Calculated properties

r²SCAN run on GaIn5As3PSb2 [P1] finished: longest distance from Ga to its first shell of neighbours = 2.511 Å
r²SCAN run on InGaAsSb [Pmm2], -4.5% uniaxial strain along [100] finished: longest distance from Ga to its first shell of neighbours = 2.643 Å, mean transverse strain = 1.176 %
r²SCAN run on GeGa2O4 [Ama2], +1% biaxial strain in the (010) plane finished: longest distance from Ga to its first shell of neighbours = 1.900 Å, strain normal to the (010) plane = -0.806 %
PBEsol run on ordered In0.5Al0.25Ga0.25Se [P1], +1.6% biaxial strain in the (001) plane finished: longest distance from Ga to its first shell of neighbours = 2.459 Å, strain normal to the (001) plane = -1.342 %
r²SCAN run on GaFe5 [Cmmm], -1.6% biaxial strain in the (001) plane finished: longest distance from Ga to its first shell of neighbours = 3.141 Å, strain normal to the (001) plane = 2.447 %
r²SCAN run on ordered Ga0.75Al0.25P0.25As0.75 [Pmm2], +3% biaxial strain in the (001) plane finished: longest distance from Ga to its first shell of neighbours = 2.476 Å, strain normal to the (001) plane = -2.719 %